DFT results

bare Ru(0001) surface, C atom (bonded to H and 2 N, and to Ru of the surface; one of 2 alike) of intact adsorbed 1,2,4-triazole, adsorbed at an areal density of 0.99/nm²; PBEsol ΔSCF on r²SCAN+rVV10 geometries (remark: not checked against measurements); core-level C 1s binding-energy shift (relative to C bonded to H and 2 N in gaseous triazole, 1.32 and 1.36 Å from its heavy neighbours, after adding the adsorbate-free surface's work function): -1.16 eV
hydroxyl-covered monoclinic HfO2(-111) with OH densities of 2.3 nm⁻² (terminal) and 2.3 nm⁻² (bridging), C atom (in C6H16HfN2; bonded to 2 H, N and C; C-N 1.49 Å, C-C 1.53 Å) of the adsorbed product of the step O-H* + O-Hf(NEtMe)3* → (O)2Hf(NEtMe)2* + HNEtMe (earlier: Hf(NEtMe)4 binds at O-H and loses NEtMe as HNEtMe), adsorbed at an areal density of 0.76/nm²; PBEsol ΔSCF on r²SCAN+rVV10 geometries (remark: not checked against measurements; the product may have lower forms); C 1s chemical shift referenced to the carbon atom bonded to 2 H, N and C in the free tetrakis(ethylmethylamido)hafnium molecule: -0.95 eV
alpha-Al2O3 (R-3c), C on Al's site, charge -1, atom: C with 3 O at 1.50 Å and 1 Al at 2.10 Å, part of the defect; r²SCAN ΔSCF (remark: such values missed their lab check; less sure, as charge may have moved towards the hole); ΔE_B(C 1s) relative to C_Al (q = +1): -4.66 eV; final-state contribution to the C 1s core-level shift relative to C on the Al site in charge state +1: -0.03 eV
dried amorphous SiO2, with strained, exposed Si and 1.4 free OH per nm², C atom (in C5H13AlO; bonded to 3 H and Al; one of 2 alike) of reacted AlMe2(OiPr) (inserted into a surface Si-O bond), coverage 0.69 per nm²; r²SCAN ΔSCF on r²SCAN+rVV10 geometries (remark: not checked against measurements; one small patch, and a learned potential made the glass; the surface is metastable, as it has a lower form; other products may be lower); C 1s photoelectron binding-energy shift ΔE_b, taking C bonded to 3 H and Al in gaseous Me2Al(O-i-Pr) as zero: -0.63 eV; initial-state part of the C 1s shift (relative to C bonded to 3 H and Al in gaseous AlMe2(OiPr)): 0.13 eV; final-state (screening) part of the C 1s shift (relative to C bonded to 3 H and Al in gaseous AlMe2(OiPr)): -0.76 eV
bare AlN(10-10), C atom (bonded to 3 H and N; C-N 1.45 Å; one of 2 alike) of intact adsorbed SiH(NMe2)3, coverage 1.08 per nm²; r²SCAN ΔSCF on r²SCAN+rVV10 geometries (remark: not checked against measurements; at best metastable, as a reacted form is lower); C 1s core-level shift relative to C bonded to 3 H and N in gas-phase SiH(NMe2)3: 1.30 eV; initial-state component of the C 1s chemical shift with respect to C with one N and 3 H neighbours in tris(dimethylamino)silane vapour: 2.14 eV; final-state (screening) part of the C 1s shift (relative to C bonded to 3 H and N in gaseous SiH(NMe2)3): -0.84 eV
bare CoSi2(111), ending in a Si-Co-Si trilayer, C atom (bonded to 2 H, C and Al; one of 2 alike) of intact adsorbed AlEt3, coverage 0.91 per nm²; RPBE ΔSCF on r²SCAN+rVV10 geometries (remark: not checked against measurements; at best metastable, as a reacted form is lower); core-level C 1s binding-energy shift (relative to C bonded to 2 H, C and Al in gaseous AlEt3, after adding the adsorbate-free surface's work function): -1.35 eV
Mo(110)-(2×1) with 0.5 ML of O in threefold hollow sites, C atom (bonded to H and 2 C) of intact adsorbed hexafluoroacetylacetone (enol), adsorbed at an areal density of 0.89/nm²; RPBE ΔSCF on r²SCAN+rVV10 geometries (remark: not checked against measurements; at best metastable, as a reacted form is lower); core-level C 1s binding-energy shift (relative to C bonded to H and 2 C in gaseous Hhfac, after adding the adsorbate-free surface's work function): -2.49 eV
clean Si(100)-p(2×2) surface with asymmetric dimers, C atom (in C9H24HfN3; bonded to 2 H, N and C; one of 3 alike) of the adsorbed product of the step Hf(NEtMe)4 → Hf(NEtMe)3* + NEtMe*, adsorbed at an areal density of 0.85/nm²; r²SCAN ΔSCF on r²SCAN+rVV10 geometries (remark: not checked against measurements; the product may have lower forms); C 1s chemical shift referenced to the carbon atom bonded to 2 H, N and C in the free tetrakis(ethylmethylamido)hafnium molecule: 0.16 eV; initial-state part of the C 1s shift (relative to C bonded to 2 H, N and C in gaseous Hf(NEtMe)4): 1.95 eV; final-state (screening) part of the C 1s shift (relative to C bonded to 2 H, N and C in gaseous Hf(NEtMe)4): -1.79 eV
clean RuAl(110) slab, C atom (bonded to O and Co, and to 2 Ru and Al of the surface; one of 2 alike) of intact adsorbed Co(CO)3(NO), adsorbed at an areal density of 1.00/nm²; r²SCAN ΔSCF on r²SCAN+rVV10 geometries (remark: not checked against measurements; at best metastable, as a reacted form is lower); C 1s CLS with the bare substrate's work function added, vs. gaseous Co(CO)3(NO) (C site bonded to O and Co): -3.81 eV; initial-state part of the C 1s shift (relative to C bonded to O and Co in gaseous Co(CO)3(NO), after adding the adsorbate-free surface's work function): -0.28 eV; final-state (screening) part of the C 1s shift (relative to C bonded to O and Co in gaseous Co(CO)3(NO), after adding the adsorbate-free surface's work function): -3.53 eV
bare Ir(111) surface, C atom (bonded to 3 H and Pt; C-Pt 2.03 Å; one of 2 alike) of intact adsorbed Pt(MeCp)Me3, adsorbed at an areal density of 0.98/nm²; RPBE ΔSCF on r²SCAN+rVV10 geometries (remark: not checked against measurements; a charge-transfer final state, so the main line may lie higher); C 1s XPS chemical shift vs. C bonded to 3 H and Pt in gas-phase (MeCp)PtMe3 (adsorbate-free surface work function added): 0.42 eV
bare W(110) surface, C atom (in C2H5; bonded to 3 H and C, and to W of the surface) of reacted GaEt3 (split into C4H10Ga (on W) and C2H5 (on W)), adsorbed at an areal density of 0.88/nm²; RPBE ΔSCF on r²SCAN+rVV10 geometries (remark: not checked against measurements; other products may be lower); C 1s binding energy shift relative to C bonded to 3 H and C in gas-phase triethylgallium, after adding the work function of the adsorbate-free surface: -0.30 eV
cubic GaAs, C–vacancy complex (CAs–VAs), charge +2, atom: C with 4 Ga at 1.98 to 2.09 Å, part of the defect; HSE06 ΔSCF on r²SCAN geometries (remark: such values missed their lab check; one k-point can split like atoms by about 0.3 eV); ΔE_B(C 1s) relative to C_As (q = -1): 0.78 eV
hydroxylated wurtzite ZnO(0001) (5.6 bridging OH/nm²), C atom (bonded to 3 H and C) of intact adsorbed acetic acid, adsorbed at an areal density of 0.92/nm²; PBEsol ΔSCF on r²SCAN+rVV10 geometries (remark: not checked against measurements; the slab has an unscreened polarization field; at best metastable, as a reacted form is lower; a bond of the surface opens); C 1s XPS chemical shift referenced to the C atom bonded to C and 3 H in the free AcOH molecule: -3.47 eV
clean (010)-oriented NiSi surface (Pnma convention, b shorter than a and c), C atom (bonded to 3 H and C; one of 2 alike) of intact adsorbed acetone, adsorbed at an areal density of 0.89/nm²; PBEsol ΔSCF on r²SCAN+rVV10 geometries (remark: not checked against measurements; the thin slab distorts; the surface is metastable, as it has a lower form); core-level C 1s binding-energy shift (relative to C bonded to 3 H and C in gaseous acetone, after adding the adsorbate-free surface's work function): -2.18 eV